We ran PET-OMat-S (machine-learned potential) on MgZrRhCu in F-43m (remark: without LO-TO splitting) and found that its highest zone-center phonon is 270 cm⁻¹.